Simulation summary

Compound & Symmetry & System & Method & Remark & Result & measured \\
\hline
bcc elemental iron & #229 & uniaxial strain ∥ [001]: -3.6%, transverse dimensions constant & PBE & - & electronic DOS in a window of about ±0.2 eV centered on the Fermi energy 0.920 states/eV per atom; Fermi velocity averaged over the Fermi surface 4.355 10⁵ m/s; spin polarization near the Fermi level 40.52 %; max. atomic spin moment m$_s$ 2.062 Bohr magnetons & unstrained Fe (bcc, Im-3m): ordered moment 2.2 μB (for Fe, 0 K, neutron diffraction) \\
Ti$_2$TaZrSi$_4$ & #47 & at p = 4 GPa & r²SCAN & - & electronic DOS in a window of about ±0.2 eV centered on the Fermi energy 0.485 states/eV per atom & - \\
Ti$_3$P$_2$Te$_3$ & #189 & - & WC & doubtful & electronic DOS in a window of about ±0.2 eV centered on the Fermi energy 0.505 states/eV per atom & - \\
SnCo$_3$Nb$_3$GeSi$_2$ & #6 & ε_[100] = +2%, uniaxial & PBEsol & - & electronic DOS in a window of about ±0.2 eV centered on the Fermi energy 0.892 states/eV per atom; total energy per atom referenced to zero strain 1.897 meV atom⁻¹; applied uniaxial stress (σ > 0 for tension) 1.777 GPa & - \\